{"formula": "bare α-quartz SiO2(0001), closed by siloxane bridges", "case": "gain peak (mostly the rock of CH3 bonded to C) in the infrared difference spectrum (after less before, reacting groups only, field normal to the surface, 20 cm-1 line width) of the step Hf(NEtMe)4 → Hf(NEtMe)3* + NEtMe*, 1.4 nm² supercell", "xc": "r2SCAN+rVV10", "remark": "such values missed their lab check in r2SCAN+rVV10; the product may have lower forms", "harmonic wavenumber [cm-1]": 1069}